First-principles data

SrMgBi2 in I4/mmm, no. 139 | r2SCAN+rVV10 | reflectance dip wavelength: 690 nm | R at the reflectance dip: 21 %
ordered Ba0.8Sr0.2Au in P4/mmm, no. 123 | r2SCAN meta-GGA | reflectance dip wavelength: 430 nm | R at the reflectance dip: 15 %
SrTaNbIr2 in I-4m2 | r2SCAN meta-GGA | reflectance dip wavelength: 550 nm | R at the reflectance dip: 41 %
Ni3GaTe2 in P6_3/mmc, no. 194 | r2SCAN+rVV10 | reflectance dip wavelength: 730 nm | R at the reflectance dip: 34 %
MoNiPt2 in Pmmm, no. 47 | r2SCAN meta-GGA | reflectance dip wavelength: 700 nm | R at the reflectance dip: 65 %
Ta3IrAl2C in Fd-3m, no. 227 | r2SCAN meta-GGA | reflectance dip wavelength: 520 nm | R at the reflectance dip: 48 %
NiSn in Pbam | r2SCAN meta-GGA | reflectance dip wavelength: 390 nm | R at the reflectance dip: 40 %
LaY6Te8 in Fm-3m, no. 225 | r2SCAN+rVV10 | reflectance dip wavelength: 660 nm | R at the reflectance dip: 11 %
SrMg4Ni in Pmma, no. 51 | r2SCAN meta-GGA | reflectance dip wavelength: 740 nm | R at the reflectance dip: 61 %
Sr2PtZn2 in C2/m, no. 12 | r2SCAN meta-GGA | reflectance dip wavelength: 530 nm | R at the reflectance dip: 48 %
Sr2AgAu4Ge3 in P-4m2 | r2SCAN meta-GGA | reflectance dip wavelength: 740 nm | R at the reflectance dip: 49 %
HfCoRhSn in F-43m | r2SCAN meta-GGA | reflectance dip wavelength: 420 nm | R at the reflectance dip: 41 %
LiMgTl in P6_3/mmc, no. 194 | r2SCAN meta-GGA | reflectance dip wavelength: 530 nm | R at the reflectance dip: 67 %
Mg3Pt12Al in P4/mmm | r2SCAN meta-GGA | reflectance dip wavelength: 650 nm | R at the reflectance dip: 59 %
CrFeRh2 in Pmmm | r2SCAN meta-GGA | reflectance dip wavelength: 440 nm | R at the reflectance dip: 63 %
CaY5As6 in C2/m, no. 12 | r2SCAN+rVV10 | reflectance dip wavelength: 440 nm | R at the reflectance dip: 28 %